Calculated properties

Task: estimate the r²SCAN result for Au4BiGa (space group C2/m, no. 12).
Answer: formation energy per atom 0.0 eV per atom

Task: estimate the r2SCAN+rVV10 result for AsPt3Te4Y8 (space group R-3m, no. 166).
Answer: mean net atomic charge of Y from Bader analysis 1.76 e, mean net atomic charge of Pt from Bader analysis -2.21 e, mean net atomic charge of As from Bader analysis -1.91 e and mean net atomic charge of Te from Bader analysis -1.39 e